Computed values

1. MoTi$_2$ (I4/mmm): r²SCAN ΔE$_f$ -0.04 eV per atom
2. NaLaO$_4$ (I$\bar{4}$2d): r²SCAN ΔE$_f$ -1.89 eV per atom
3. SnCo$_4$Mn$_2$Si (P4/mmm): PBE ΔE$_f$ -0.24 eV per atom
4. K<sub>2</sub>ZnSiTe<sub>4</sub> (I-42m): r²SCAN ΔE$_f$ -0.74 eV per atom
5. MnPbCl$_6$ (R$\bar{3}$m): r²SCAN+rVV10 ΔE$_f$ -1.23 eV per atom
6. MnThB$_4$ (Cmmm): r²SCAN ΔE$_f$ -0.55 eV per atom
7. N$_2$S$_3$O$_2$ (C2/c): r²SCAN+D4 ΔE$_f$ -0.15 eV per atom
8. BiTe$_2$S (Cmcm): optB86b-vdW ΔE$_f$ -0.10 eV per atom
9. Ni$_3$Ca$_2$Li$_3$N$_3$ (P$\bar{6}$2m): r²SCAN ΔE$_f$ -0.53 eV per atom
10. Mg$_2$Tm$_3$Li$_5$N$_6$ (P$\bar{3}$m1): r²SCAN ΔE$_f$ -1.15 eV per atom
11. WV$_2$Cl$_7$ (C2/m): r²SCAN+U+rVV10 ΔE$_f$ -1.32 eV per atom
12. CuLiNa$_2$F$_6$ (Fm$\bar{3}$m): r²SCAN ΔE$_f$ -2.53 eV per atom
13. MnKCl$_3$ (Imma): r²SCAN+U+rVV10 ΔE$_f$ -1.91 eV per atom [experiment: MnKCl3 (phase not stated): formation enthalpy -223.4 kcal/mol (298 K, solution calorimetry)]
14. half-Heusler PbAuLa: r²SCAN ΔE$_f$ -0.88 eV per atom
15. AlSi2P5 (Pmmn): r²SCAN ΔE$_f$ -0.21 eV per atom
16. marcasite FeTe$_2$: r²SCAN ΔE$_f$ -0.07 eV per atom [experiment: formation enthalpy -17.2 kcal/mol (298 K)]